At the VASP (PBEsol with hybrid band edges) level, Ge, doped with 10^16.1 cm⁻³ Ga, grown at 700 °C (remark: an upper limit) shows a log10 of the compensating charge per cm³ of 12. At the VASP (PBEsol with hybrid band edges) level, WS2 with Ta impurities at 10^20.6 cm⁻³, grown at 525 °C under conditions corresponding to 0.6 on a scale from anion-poor (0) to anion-rich (1) (remark: an upper limit) shows a log10 of the compensating charge per cm³ of 12.